Computed values

| compound | space group | method | result |
|---|---|---|---|
| Bi2CoAlO6 | R3 | HSE06 hybrid DFT | computed lowest direct bandgap 3.34 eV; computed band gap with SOC 3.07 eV |
| Li2HfS3 | C2/c | HSE06 hybrid DFT | computed lowest direct bandgap 2.33 eV; computed band gap with SOC 2.21 eV; computed minimum direct band gap with spin-orbit coupling 2.34 eV |